Calculated properties

Within DFT (r2SCAN), CsCl-type InPd is found to have an rms Fermi velocity of 1.18 ×10⁶ m/s, a logarithmic moment ωln of the Eliashberg function of 8.6 meV, a ħω̄_2 of 10 meV, a λ⟨ω²⟩ of 51 meV², a phonon energy at 50% of the integrated e-ph coupling strength λ of 8.0 meV and a ħω_max of 21 meV. Ag2HgSnTeS3 (Cm) was studied in r²SCAN + SOC (remark: The undoped crystal's own electrons and holes change the coefficient by 10 μV/K or more up to 10¹⁹ per cm³ at 300 K, up to 10²⁰ at 600 K and up to 10²⁰ at 900 K, and the second set's often at heavier doping and lower temperature too. Those values, of which some even have their sign reversed, hang on the gap, and on giving electrons and holes the same relaxation time. r2SCAN usually makes a gap too narrow. HSE06 gives these bands a gap of 0.66 eV), where its undoped electrical conductivity normalised by relaxation time τ (third principal axis, 300 K) equals 0.12 ×10¹⁸ per Ω m s, its undoped electrical conductivity normalised by relaxation time τ (third principal axis, 600 K) equals 0.89 ×10¹⁸ per Ω m s and its undoped electrical conductivity normalised by relaxation time τ (third principal axis, 900 K) equals 2.1 ×10¹⁸ per Ω m s. Free holes in magnesium germanium arsenide (I4̄2d, #122) was studied in r²SCAN + SOC, where its absolute Seebeck coefficient S(T = 600 K) at doping level N = 1e+18 cm⁻³ equals 550 uV/K, its absolute Seebeck coefficient S(T = 600 K) at doping level N = 1e+19 cm⁻³ equals 360 uV/K, its absolute Seebeck coefficient S(T = 600 K) at doping level N = 1e+20 cm⁻³ equals 203 uV/K and its absolute Seebeck coefficient S(T = 600 K) at doping level N = 1e+21 cm⁻³ equals 90 uV/K. Sn₂Rh₂Sr (P4/nmm, #129) was studied in DFT (r2SCAN), where its ΔSC equals 0.025 meV, its λL equals 64 nm, its superconducting coherence length equals 3000 nm, its phonon-enhanced Sommerfeld coefficient equals 7.5 mJ/(K² mol of formula units), its Fermi-level density of states g(EF) summed over spin equals 0.46 per eV per atom and its ωp equals 3.6 eV.